Simulation summary

monoclinic Fe2Pt8Cu (No. 12) by DFT-r2SCAN -> average net Bader charge per Fe atom 0.97 e, average net Bader charge per Pt atom -0.30 e, average net Bader charge per Cu atom 0.46 e
orthorhombic LaSc2S4 (No. 63) by DFT-r2SCAN (remark: metallic, and in good metals electrons carry most of the heat) -> B/G 1.84, longitudinal speed of sound 6.04 km s⁻¹, transverse sound velocity 3.40 km s⁻¹, average acoustic velocity 3.78 km s⁻¹, Debye temperature 406 K, lower limit of lattice thermal conductivity 0.93 W m-1 K-1
orthorhombic SrLaAu2Ge2 (No. 44) by DFT-r2SCAN -> d_NN(Au–Ge) 2.56 angstrom, d_NN(La–Ge) 3.30 angstrom, d_NN(Sr–Ge) 3.32 angstrom
monoclinic La3Co4Ga2 (No. 12) by DFT-r2SCAN -> plasma frequency 1.70 eV, rms Fermi velocity ⟨v_F²⟩^(1/2) 1.93 ×10⁵ m/s, ρ_0λ product 36.3 ×10⁻¹⁶ Ω m², ω_p,min 1.11 eV, maximum plasma frequency 2.06 eV, resistivity–mean free path product along the best axis 28.3 ×10⁻¹⁶ Ω m²
monoclinic Sr2YFe2GaO7 (No. 9) by r2SCAN+U -> electron effective mass along [010] 0.51 m_e, effective mass m_n* for electrons 2° away from the c axis 0.52 m_e, effective mass of conduction electrons along a direction inclined 2° to the reciprocal lattice vector a* 0.63 m_e
tetragonal Cs3Sr2Cl7 (No. 139) by r2SCAN+rVV10 shifted to the HSE06 gap -> index of refraction at 589 nm for light polarized perpendicular to the c-axis 1.61, c-axis refractive index at 589 nm 1.62
hexagonal ZrNiAs (No. 194) by DFT-r2SCAN -> volume-normalised absorption cross-section of a small spherical particle in water over 400–700 nm 14 μm²/μm³, volume-normalised absorption cross-section of a small spherical particle in water over 700–1350 nm 6.0 μm²/μm³
Sc5Co2AuIn2 (P4/mbm) by DFT-r2SCAN -> unsigned on-site spin magnetic moment (Co, w/ SOC) 0.73 Bohr magnetons